First-principles data

hybrid DFT (HSE06) gives rhombohedral In₇P₄As₃ (R3m) (R3m ordering, 14% unlike pairs) a mass density of 5.098 g cm⁻³, a mean nearest-neighbour distance of 2.579 Å, an a of 4.232 Å and a lattice parameter c of 72.60 Å.
DFT-PBEsol gives monoclinic Li₂SnGeTe₄ (Cm) a mass density of 5.122 g cm⁻³, a mean nearest-neighbour distance of 2.679 Å, an a of 8.485 Å, a lattice parameter b of 10.37 Å, a lattice parameter c of 6.680 Å and a conventional-cell β of 127.9 °.